DFT results

- Rb4AuBr3 (space group Cmmm), V_Au^{×}, 32-atom cell: DFT (r2SCAN) average outward breathing displacement of the defect's nearest neighbours 0.006 Å, displacement d_max of the most displaced host atom 0.009 Å
- Rh4PtGa5(110) (space group P4/mmm), 4.1 Å film: DFT (LDA) work function 4.95 eV
- Ti4SiGeW2C8 (space group Cm): r²SCAN+rVV10 (remark: doubtful: it includes the strain energy of another functional's geometry) E_f -0.03 eV per atom
- FeCo2 (space group P4/mmm), V_Co^{×} (next to 4 Co and 4 Fe), 24-atom cell: DFT (r2SCAN) average DOS within approximately ±0.4 eV of the Fermi level 0.581 states/eV per atom, spin polarization near the Fermi level -54.96 %, total magnetic moment per cell 51.18 μ_B, maximum site-projected spin moment 3.093 μ_B
- Ti2PtPdIn2 (space group P-6m2), Pb_In (next to 3 Pd, 2 Pt and 6 Ti), 1 in 12: DFT (PBEsol) average DOS within approximately ±0.4 eV of the Fermi level 0.755 states/eV per atom
- Zr3Ge3N8 (space group Imm2), neutral Ge vacancy (5-fold site), 28-atom cell: DFT (PBEsol) theoretical largest energy gap near the Fermi level 1.055 eV, theoretical HOMO-LUMO energy gap ΔE_HL 1.055 eV
- Ca3Al4Sn2 (space group P31m), Ca_Sn^{×}, 54-atom cell, from the pure elements: MS-PBEl (remark: doubtful: it includes the strain energy of another functional's geometry) energy of formation 2.63 eV
- RuMn3S6 (space group R-3), Zn substituting for Mn (site 1 of 2), 1 in 9: PBEsol+DMFT (remark: not the ground state) max. long-lived d moment (PM state) 3.792 μ_B, maximum instantaneous local moment of a d shell 3.943 μ_B
- In6GaN2As5 (space group Cm), Ti_In (site 2 of 6), 1 in 18: DFT (PBEsol) (remark: doubtful: it relaxed to a cell whose proportions differ from the given one's by over 8%) average DOS within approximately ±0.4 eV of the Fermi level 0.169 states/eV per atom, spin polarization near the Fermi level 7.09 %, total magnetic moment per cell 0.194 μ_B, maximum site-projected spin moment 0.146 μ_B
- Ta5MoN6 (space group P31m), V_Ta^{×} (6-fold site), 36-atom cell, from the pure elements: DFT (PBEsol) energy of formation 2.17 eV
- YTi2Co2(100) (space group I4/mmm), 8.2 Å film: HISS average DOS within approximately ±0.2 eV of the Fermi level 0.645 states/eV per atom
- ZrTe3 (space group P21/m): HSE06+D3(BJ) theoretical energy band gap 0.00 eV [measured: band gap = 0 eV (monoclinic, a metal, no gap)]
- PbCdOCl2 (space group P21/c), V_Cl^{×} (2-fold site), 40-atom cell: DFT (r2SCAN) total magnetic moment per cell 1 μ_B, maximum site-projected spin moment 0.092 μ_B
- 2H-Ag: BEEF-vdW average DOS within approximately ±0.2 eV of the Fermi level 0.282 states/eV per atom, average band velocity magnitude at E_F 13.53 10⁵ m/s
- LaGa6Al (space group P4/mmm), Hg_Ga (next to 2 Al and 3 Ga), 1 in 24: hybrid DFT (HSE06) average DOS within approximately ±0.4 eV of the Fermi level 0.295 states/eV per atom
- Zr5Ti3N8 (space group Cmm2), V_Zr^{×} (site 4 of 4), 32-atom cell, from the pure elements: vdW-DF3-opt1 (remark: doubtful: it includes the strain energy of another functional's geometry) energy of formation 3.37 eV
- Sn4PtS2Se8 (space group P3m1), neutral Sn-on-S antisite (next to 3 Pt), 45-atom cell, from the pure elements: DFT (r2SCAN) (remark: doubtful: it includes the strain energy of another functional's geometry) energy of formation 0.64 eV
- PdAu3Cu2In3 (space group P-62m), V_In^{×}, 27-atom cell: hybrid DFT (HSE06) average DOS within approximately ±0.4 eV of the Fermi level 0.257 states/eV per atom
- In2GeSTe2 (space group I4mm), (110) surface, 11.8 Å film: DFT (LDA) (remark: doubtful) average DOS within approximately ±0.2 eV of the Fermi level 0.312 states/eV per atom
- NiSn (space group P6/mmm): MACE-MPA-0 (machine-learned potential) E_f -0.24 eV per atom [measured: NiSn (phase not stated): formation enthalpy = -62.7 kJ/mol (298 K)]
- Sc2Hf2N3 (space group P-1), neutral Sc-on-Hf antisite, 28-atom cell, from the pure elements: DFT (r2SCAN) energy of formation -0.47 eV
- Hf3Se (space group Cmcm): PET-OMat-S (machine-learned potential) E_f -0.55 eV per atom
- Ba2RhNi2(11-20) (space group R-3m), 8.5 Å film: DFT (r2SCAN) work function 2.33 eV
- Sc5Al3N8 (space group R-3m): optB88-vdW theoretical largest energy gap near the Fermi level 0.491 eV, theoretical HOMO-LUMO energy gap ΔE_HL 0.491 eV